compound  symmetry  method  remark  result
Eu2HgAl  Fm-3m  PBEsol  doubtful  mean density of states in a window of roughly ±0.2 eV centred on E_F 1.365 states/eV per atom; electron spin polarization in an energy window around E_F 47.32 %
Mn3GeC  Pm-3m  r2SCAN  -  mean density of states in a window of roughly ±0.2 eV centred on E_F 0.937 states/eV per atom; electron spin polarization in an energy window around E_F -29.96 %; largest single-site spin moment (m_max) 2.689 μB